[WC] Mn₂CaBaO₅ (P4/mmm), Bi atom occupying a Ca lattice site, substituted fraction x = 1/4 (remark: not the ground state): near-Fermi-level density of states (DOS, window half-width ≈ 0.4 eV) = 0.247 states/eV per atom, spin polarization near the Fermi level = 50.07 %, total magnetic moment per cell = 32.76 μB, largest on-site spin moment = 3.430 μB
[HSE06] Ti₃Zr₄N₇ (P1̄), neutral Zr on the Ti site (site 1 of 2), relative to the pure elements, supercell of 28 atoms (remark: doubtful: it includes the strain energy of another functional's geometry): formation energy = -0.1 eV
[MS-PBEl] HfScP₂ (I4₁/amd): near-Fermi-level density of states (DOS, window half-width ≈ 0.4 eV) = 0.306 states/eV per atom
[PBEsol+D3] AsSeCl (C2/m): formation energy per atom = -0.5 eV/atom
[GAM] Y₆AsSe₅ (010) surface (C2/m), 12.1-Å-thick slab: work function = 2.9 eV
[GGA-PBEsol] AlNiHf (101̄0) surface (P6̄2m), 17.7-Å-thick slab: work function = 4.0 eV
[r²SCAN+D3(BJ)-ATM] In₂SeS, neutral In vacancy (next to 1 In, 2 S and 1 Se) in a sheet, 32 atoms/cell (remark: doubtful): work function = 6.2 eV
[SCAN] In₃Ir₂Sc₃ (P6̄2m): near-Fermi-level density of states (DOS, window half-width ≈ 0.4 eV) = 0.581 states/eV per atom
[AM05] Be₄SeTe₃ (P4̄m2), As atom occupying a Se lattice site, substituted fraction x = 1/8 (remark: doubtful: it includes the strain energy of another functional's geometry): substitution energy E_sub = 1.9 eV
[HSE12s] CrAuTe₂ (112̄0) surface (R3̄m), 9.9-Å-thick slab: magnetization M = 0.8 μB/atom
[optPBE-vdW] Fe₂LaSi (112̄0) surface (R3̄m), 4.0-Å-thick slab: magnetization M = 0.9 μB/atom
[HSE06] ZnBeS₂ (110) surface (I4̄2d), 3.6-Å-thick slab: calculated band gap Eg = 4.9 eV
[GGA-PBEsol] ScRu2Ge2 (I4/mmm): elastic tensor component C33 = 226.9 GPa, elastic tensor component C44 = 33.15 GPa, VRH Poisson's ratio = 0.371
[HSE06] Bi₂CuY (100) surface (P4/nmm), 9.0-Å-thick slab: work function = 3.9 eV
[HSE06] AlV₂C MAX phase (P6₃/mmc), W atom occupying a vanadium lattice site, substituted fraction x = 1/16: near-Fermi-level density of states (DOS, window half-width ≈ 0.4 eV) = 0.386 states/eV per atom
[TM] PtTeSe4 (P-1), sheet, 3 layers: CBM depth below vacuum = 4.8 eV
[r²SCAN] Nb₅Si₂P (Fmmm), Zn atom occupying a Si lattice site, substituted fraction x = 1/8: substitution energy E_sub = 1.1 eV
[HSE06] Sc₂In₃La₃O₁₂ (R3): mixing enthalpy with respect to R3̄ In₃ScO₆ and R3̄ La₃ScO₆ = 49.10 meV/atom
[GGA-PBEsol] fluorite-type In₂Pt, Si atom occupying an In lattice site, substituted fraction x = 1/16: near-Fermi-level density of states (DOS, window half-width ≈ 0.4 eV) = 0.409 states/eV per atom
[GGA-PBEsol] Ga₄CuY₅ (110) surface (P4/mmm), 7.4-Å-thick slab: specific surface energy = 1.2 J m-2
[MGGAC] MgSrGe₃ (110) surface (Cmcm), 8.5-Å-thick slab: work function = 2.9 eV
[PBEsol+DMFT] CoMn₅ (101̄0) surface (P6̄2m), 3.7-Å-thick slab: largest persistent d-electron local moment in the paramagnet = 2.949 μB, max. d-shell μ_inst = 3.281 μB
[vdW-DF2] VK₂Br₆ (001) surface (C2/m), 11.8-Å-thick slab: specific surface energy = 0.2 J m-2
[r²SCAN+SOC] Pd₄La₃ (R3̄), Ba atom occupying a La lattice site, substituted fraction x = 1/12 (remark: doubtful: it includes the strain energy of another functional's geometry): substitution energy E_sub = 0.9 eV